First-principles data

[r2SCAN] regular Si-Si bond + O near the SiO2/Si(001) interface (model 3), located in Si, interface 1 at a distance of 1.6 Å (remark: one site in one model; not checked against measurements): passivation energy relative to O2 molecules (negative if exothermic) with the Fermi level at Si midgap = -4.38 eV, passivation reaction energy (negative if exothermic) from H2O, releasing H2 (Fermi level at mid-gap of Si) = -1.90 eV